Formula	Space group	Case	Theory	Remark	Result
NbZn2Ga	P4/mmm, no. 123	Ge_Ga defect, 1 of 8 replaced	r2SCAN	-	N(E) within ~0.4 eV of E_F 0.216 states/eV per atom
Cd3Zn2Se2Te3	R3m	-	r2SCAN	-	m_e* 0.10 m₀
Sc3Zn7Ga2(100) slab	C2/m, no. 12	8.5 Å thick	LDA	-	N(E) within ~0.2 eV of E_F 0.677 states/eV per atom
NiGaSnSiO6	R3, no. 146	-	BLYP	doubtful: it includes the strain energy of another functional's geometry	NiGaSi2O6–NiGaSn2O6 mixing energy (R3 endmembers as reference) 68.02 meV atom⁻¹
La2GaAl2Ge	P-6m2	-	optB88-vdW	-	N(E) within ~0.2 eV of E_F 0.455 states/eV per atom
Co2PtNi3Al6(100) slab	P2/m, no. 10	12.2 Å thick	PBEsol+DMFT	-	maximum long-time d-shell magnetic moment in the paramagnetic phase 0.438 μB; largest instantaneous d-electron local moment 1.447 μB; m*/m_band 1.479
InAl3AsSb3	Amm2, no. 38	neutral As_In defect, 32-atom host supercell	r2SCAN	-	average displacement of first-nearest-neighbor atoms away from the defect site -0.008 Å; maximum atomic displacement in the host lattice 0.059 Å
In2Al2As2PSb	Cm, no. 8	-	r2SCAN	-	calculated bandgap energy 0.59 eV
Rh6CoPt2(100) slab	C2/m, no. 12	5.4 Å thick	r2SCAN	-	average nearest-neighbor distance 2.595 Å; z_max − z_min of the slab's atomic positions 4.559 Å; shortest interatomic distance d_min 2.530 Å
Ag2HgI4(101) slab	I-42m, no. 121	5.7 Å thick	HSE12s	-	VBM depth below vacuum 6.73 eV
Rh3Al4	R-3m, no. 166	-	HSE12+SOC	-	calculated bandgap energy 0.00 eV
Zr2Fe3Ge	P63/mmc, no. 194	Si_Ge defect, 1 of 6 replaced	r2SCAN	-	N(E) within ~0.4 eV of E_F 0.496 states/eV per atom; spin polarization P close to the Fermi level -3.23 %; net μ_spin per cell 27.49 μB; largest on-site spin moment 2.351 μB
NiGa2Al	Cmcm, no. 63	-	PBEsol	-	N(E) within ~0.2 eV of E_F 0.249 states/eV per atom; Hill-averaged shear modulus G_H 47.48 GPa; VRH Young's modulus 125.2 GPa; Poisson's ratio from the Hill-averaged bulk and shear moduli 0.319; longitudinal sound velocity v_l (polycrystalline) 5.232 km s⁻¹; transverse wave speed c_T in a polycrystalline solid 2.699 km s⁻¹
LaCo2Ga5(100) slab	Immm, no. 71	9.9 Å thick	SevenNet-l3i5 (machine-learned potential)	-	γ_surf 1.05 J/m2
La5Ge2Sb	Fmmm, no. 69	neutral Va_Sb defect, 32-atom host supercell	r2SCAN	-	average displacement of first-nearest-neighbor atoms away from the defect site -0.010 Å; maximum atomic displacement in the host lattice 0.821 Å
W2Si3Ge	Amm2	-	optB88-vdW	-	N(E) within ~0.2 eV of E_F 0.120 states/eV per atom